[r²SCAN+U] 3R-silver iron oxide: volumetric mass density = 6.51 g/cc, ΔE vs. competing phases = -30 meV per atom; vs experiment: density = 6.39 g/cm³ (delafossite, single crystal, Berman balance in toluene)
[r²SCAN] Eu3 Ga1 O1 [P4/mbm]: volumetric mass density = 7.39 g/cc, ΔE vs. competing phases = 16 meV per atom, cohesion energy = 3.90 eV/atom, Fermi-level density of states = 1.17 per eV per atom
[r²SCAN] As2 Ga1 Li1 S2 Sr3 [P2/m]: volumetric mass density = 4.09 g/cc, ΔE vs. competing phases = 1 meV per atom, cohesion energy = 4.00 eV/atom
[r²SCAN] Ir1 Ni3 Se8 [R-3]: volumetric mass density = 7.65 g/cc, ΔE vs. competing phases = 26 meV per atom, cohesion energy = 3.76 eV/atom, Fermi-level density of states = 0.35 per eV per atom
[r²SCAN] Mg3 N8 Ni1 Ti4 [P-4m2]: volumetric mass density = 4.73 g/cc, ΔE vs. competing phases = 46 meV per atom, cohesion energy = 5.55 eV/atom
[r²SCAN+rVV10] barium silicide [Fd-3m]: volumetric mass density = 3.71 g/cc, ΔE vs. competing phases = 422 meV per atom, cohesion energy = 4.00 eV/atom, Fermi-level density of states = 0.26 per eV per atom; vs experiment: BaSi2 (orthorhombic BaSi2 type, Pnma): density = 3.54 g/cm³
[r²SCAN] Ge1 Nb2 O7 [C2]: volumetric mass density = 4.88 g/cc, ΔE vs. competing phases = 51 meV per atom, cohesion energy = 6.18 eV/atom
[r²SCAN] C14 YMg2: volumetric mass density = 2.93 g/cc, ΔE vs. competing phases = -7 meV per atom, cohesion energy = 2.63 eV/atom, Fermi-level density of states = 0.90 per eV per atom